DFT results

PBEsol+SOC predicts that V_Fe[0] in TaFeMn2O6 [R3, #146] (calculated in a cell of 40 atoms) (remark: doubtful: the moment doesn't fit the electron count, so bands are partly filled on this k-mesh) has a net spin magnetisation per cell of 15.89 μ_B, a largest on-site spin moment of 4.336 μ_B and a maximum magnitude of the site-projected orbital moment of 0.037 μ_B.
optB86b-vdW predicts that Hf_Ta in 6H-Ta2Ba4O9 [P63/m, #176] (substitution level 1/4) has a net spin magnetisation per cell of 1 μ_B and a largest on-site spin moment of 0.143 μ_B.
PBEsol+D3 predicts that Bi_Sn (site 1 of 2) in Sn2LiNaBr6 [R3, #146] (substitution level 1/6) has a net spin magnetisation per cell of 1 μ_B and a largest on-site spin moment of 0.541 μ_B.
TM predicts that a neutral Al vacancy (site 1 of 7) in Al7P5As2 [Cm] (42-atom cell) has a net spin magnetisation per cell of 3 μ_B and a largest on-site spin moment of 0.259 μ_B.
r²SCAN gives Ga_Cd (site 1 of 2) in Cd3MgTe4 [I-42m, #121] (substitution level 1/12) (remark: doubtful) a net spin magnetisation per cell of 0.500 μ_B and a largest on-site spin moment of 0.128 μ_B.
PBEsol predicts that Mn_Nb in Nb2C [P-3m1, #164] (substitution level 1/18) (remark: doubtful) has a net spin magnetisation per cell of 1.086 μ_B.
PBEsol gives Cl substituting for Se in a sheet of TeSe2 (1 in 24) a net spin magnetisation per cell of 1 μ_B and a largest on-site spin moment of 0.387 μ_B.
r²SCAN gives O_i[0] in Au2Ba5O8 [I4/mmm, #139] (calculated in a cell of 30 atoms) (remark: doubtful: the moment doesn't fit the electron count, so bands are partly filled on this k-mesh) a net spin magnetisation per cell of 1.606 μ_B and a largest on-site spin moment of 0.669 μ_B.
r²SCAN gives Rh_Cu in 3R delafossite CuYO2 (doped with 14.3% rhodium) a net spin magnetisation per cell of 2 μ_B.
PBEsol gives Au_Si in quartz (SiO2) [P3221, #154] (doped with 16.7% gold) a net spin magnetisation per cell of 1 μ_B and a largest on-site spin moment of 0.215 μ_B.
PBEsol predicts that v_O[0] (4-fold site) in VAlSrO5 [C2/c, #15] (calculated in a cell of 32 atoms) has a net spin magnetisation per cell of 2 μ_B and a largest on-site spin moment of 1.062 μ_B.
r²SCAN gives Ag_Cd (next to 1 S and 3 Te) in Cd3STe2 [P3m1, #156] (doped with 8.33% silver) (remark: doubtful: the moment doesn't fit the electron count, so bands are partly filled on this k-mesh) a net spin magnetisation per cell of 0.556 μ_B and a largest on-site spin moment of 0.088 μ_B.